First-principles data

Formula  Space group  Functional  Remark  E_mix (ref. Fe5Si3 and Co5Si3, both Cmmm) [meV/atom]
Fe2Co3Si3  Amm2, No. 38  DFT-LDA  doubtful: the cell and its end members may not have kept one structure  31.68